| crystal | space group | system | functional | remark | result | expt. |
|---|---|---|---|---|---|---|
| intermetallic La5Ni2Al3 | Cmcm, No. 63 | (1 0 0) facet, no spin | r2SCAN meta-GGA | - | surface formation energy 0.97 J/m^2 | - |
| CdAg2GeS4 | Pna21, No. 33 | - | r2SCAN+rVV10 | - | K0 62 GPa | - |
| Ba2GeO4 | I4/mmm | (001) surface | r2SCAN+U | - | surface formation energy 0.38 J/m^2 | - |
| ordered Ga0.25Al0.75Sb | P-43m, No. 215 | neutral Ga vacancy (VGa), Ga-rich | r2SCAN+rVV10 | - | E_form 2.93 eV | - |
| sodium cerium copper telluride Na2CeCu2Te4 | C2/m, No. 12 | - | r2SCAN+rVV10 | the magnetic order is undecided | largest atomic magnetic moment 0.49 μB; magnetisation μ0M 0.00 T; magnitude of the spin polarisation of the Fermi-level density of states 0.00 %; energy of the lowest non-ferromagnetic order relative to the ferromagnetic state -1 meV per magnetic atom | - |
| praseodymium orthotantalate (PrTaO4) | P21/c, No. 14 | (0 0 1) facet | r2SCAN meta-GGA | - | surface formation energy 1.10 J/m^2 | - |
| magnesium gallium aluminum sulfide MgGaAlS4 | I-4, No. 82 | - | r2SCAN meta-GGA | - | net magnetization 0.00 μB per atom | - |
| cubic Hf3N4 | I-43d | - | r2SCANh | - | theoretical band gap 1.96 eV | band gap = 1.8 eV (cubic Th3P4 type, nearly direct; spectroscopy combined with theory, soft X-ray spectroscopy) |